{"formula": "trigonal ordered ZnS0.5Te0.5", "sg": "P3m1, no. 156", "xc": "PBE+D3(BJ)", "remark": "doubtful: the gap is so narrow that the bands may be inverted", "electron effective mass [electron masses]": 0.13}
{"formula": "rhombohedral AgSn", "sg": "R-3m, no. 166", "xc": "WC", "calculated band gap [eV]": 0.00}
{"formula": "tetragonal ordered Hf0.5Ti0.5VCN", "sg": "P4/mmm, no. 123", "case": "superlattice period 2 + 2", "xc": "PBEsol", "density [g/cm³]": 8.063, "mean distance to the nearest neighbour [Å]": 2.082, "lattice constant a [Å]": 3.049, "lattice constant c [Å]": 16.85, "mean distance from Ti to its 6 nearest neighbours [Å]": 2.119, "mean distance from Hf to its 6 nearest neighbours [Å]": 2.160}
{"formula": "Tl2TeCl6", "sg": "Fm-3m", "xc": "LDA", "electron effective mass [electron masses]": 0.42}